| Crystal | System | Method | Remark | Result |
|---|---|---|---|---|
| N on O's site with added F near the interface of amorphous Al2O3 on amorphous InGaZnO4 | 0.2 Å into the amorphous InGaZnO4 from interface 1 | HSE06 | one site in one model; a metastable level; the glass itself may hold the carrier; this method missed its lab check | 0/-1 CTL referenced to the VBM of amorphous InGaZnO4 2.61 eV; -1/-2 CTL referenced to the VBM of amorphous InGaZnO4 2.41 eV |
| gas-phase dissociation GaMe(O2CH)⁻ → Ga(O2CH) + CH3⁻ | - | ωB97M-V//ωB97X-D3(BJ) | not checked against measurements | D(0 K) 2.61 eV |